formula & space group & case & theory & result \\
\hline
SrCa$_5$O$_6$ & No. 12 & -1.5% (001) biaxial strain & r²SCAN & lowest optical phonon frequency at Γ (imaginary shown as negative) 158.5 cm^-1; ⟨ε$_∞$⟩ 3.539; direction-averaged n(0) 1.881 \\
Nb$_3$Te & No. 223 & - & DFT-LDA & heat of formation -0.26 eV atom⁻¹ \\
BaCa3Se4 & Cmmm & - & HSE & calculated minimum direct band gap 2.891 eV \\
Sc$_2$InAlN$_4$ & No. 166 & - & HSE & calculated band gap E$_g$ 2.54 eV \\
CuAg & No. 141 & - & DFT-LDA & lowest optical phonon frequency at Γ (imaginary shown as negative) 137.3 cm^-1 \\
Hg$_3$Se$_2$Te & No. 156 & - & Stillinger-Weber (force field) & bulk modulus K 47 GPa \\
Nb$_6$ReAl & No. 200 & - & TASK & electronic density of states near the Fermi level (within about 0.2 eV) 0.576 states/eV per atom \\
In$_3$AlP$_2$Sb$_2$ & No. 156 & - & HISS & CBM effective mass 0.11 m_0 \\